{"compound": "amorphous InGaZnO4 of low density (5.53 g/cm³)", "system": "O atom (bonded to 2 In and 2 Zn; 3.33 Å from the defect) at an O vacancy holding two H (charge +2; as one H on metal and a hydroxyl; the missing O was bonded to 1 In, 1 Ga and 1 Zn; nearest metals Zn at 1.9 Å, In at 2.1 Å, Ga at 2.7 Å, Zn at 3.4 Å and Zn at 3.4 Å)", "method": "DFT (r2SCAN)", "remark": "not checked against measurements; a learned potential made the glass; without the cell's charged background, about 0.2 eV higher per unit of positive charge; with the core hole its sign may differ", "initial-state ΔBE(O 1s) vs. the O mean in the defect-free film [eV]": 0.22, "initial-state ΔBE(O 1s) vs. the same atom without the defect [eV]": 0.37}